formula & space group & case & functional & remark & surface formation energy [J m⁻²] & experiment \\
\hline
VMnB2 & Amm2 & (010) surface, 9.0 Å film & PBE & doubtful: it includes the strain energy of another functional's geometry & 3.97 & - \\
(11-20)-oriented rhombohedral Al2O3 surface & R3m & film thickness 9.0 Å & rigid-ion Morse (force field) & - & 2.47 & Al2O3 (phase not stated): mean surface energy 0.905 J/m² (polycrystal) \\
(11-20)-oriented trigonal GaInAsSb surface & P3m1 & film thickness 8.7 Å & PBE+D3 & doubtful: it includes the strain energy of another functional's geometry & 0.38 & - \\
Mg3ZnO4 & P4/mmm & (110) surface, 8.5 Å film & MACE-MPA-0 (machine-learned potential) & - & 0.70 & - \\
(100)-oriented orthorhombic LaTe2 surface & Pma2 & film thickness 20.3 Å & BLYP & doubtful: it includes the strain energy of another functional's geometry & 0.32 & - \\
(100)-oriented orthorhombic IrNiSi2 surface & Pmn21 & film thickness 5.2 Å & vdW-DF-cx & doubtful: it includes the strain energy of another functional's geometry & 2.36 & - \\
stishovite (SiO2) & - & (100)-oriented surface, film thickness 12.7 Å & PBE & - & 0.95 & SiO2 (amorphous): mean surface energy 0.259 J/m² (296 K, surface enthalpy, dried precipitated silica gel, heat of solution calorimetry) \\
BaSi2 & P6/mmm & (11-20) surface, 8.2 Å film & PBE & doubtful: it includes the strain energy of another functional's geometry & 0.36 & - \\
InBAs2 & R3m & (11-20) surface, 3.8 Å film & MACE-MPA-0 (machine-learned potential) & - & 0.11 & - \\
(111)-oriented NaTl-type ZnLi surface & - & film thickness 3.5 Å & LDA & doubtful: it includes the strain energy of another functional's geometry & 1.49 & - \\
(110)-oriented tetragonal ordered Cs0.5K0.5 surface & P4/mmm & film thickness 12.2 Å & PBEsol+D3(BJ) & - & 0.14 & - \\
(100)-oriented monoclinic ordered Sc0.5In0.5N surface & C2/m & film thickness 20.4 Å & PBE & doubtful: it includes the strain energy of another functional's geometry & 0.74 & - \\